Simulation summary

Task: estimate the OFR2 result for a substitutional Ga impurity at the Sn site (Ga_Sn) (9-fold site) in monoclinic intermetallic Ca3Ni2Sn4 (C2/m) (1 of 16 replaced) (remark: doubtful: it includes the strain energy of another functional's geometry).
Answer: substitution energy -0.04 eV

Q: What does DFT (r2SCAN) give for a neutral Au-on-Ga antisite (site 2 of 3) in Ca4AuGa3 (Pmm2) (32-atom cell)?
A: The density of states within about 0.4 eV of the Fermi level is 0.652 states/eV per atom.

Task: estimate the hybrid DFT (HSE06) result for orthorhombic TaAsSe (Immm).
Answer: calculated band gap 0.00 eV

Q: What does DFT (r2SCAN) give for a substitutional Se impurity at the Te site (Se_Te) (site 1 of 2) in orthorhombic Zn4STe3 (Amm2) (1 of 12 replaced)?
A: The substitution energy is -0.55 eV.

Task: estimate the hybrid DFT (HSE06) result for the (100) tetragonal intermetallic YTi2Co2 surface (I4/mmm) (film 12.3 angstroms in thickness).
Answer: calculated band gap 0.00 eV

Task: estimate the PET-OMat-S (machine-learned potential) result for the (100) surface plane of tetragonal CoPdSi (cobalt palladium silicide) (P4/nmm) (film 14.0 angstroms in thickness).
Answer: surface energy 1.83 J/m²

Q: What does hybrid DFT (HSE06) give for orthorhombic intermetallic Sr5Ga2Sn (Fmmm)?
A: The density of states within about 0.4 eV of the Fermi level is 0.661 states/eV per atom.

Q: What does DFT (r2SCAN) give for the (110) tetragonal intermetallic Sc3Ru2Al surface (P4/mmm) (film 6.9 angstroms in thickness)?
A: The calculated band gap is 0.00 eV.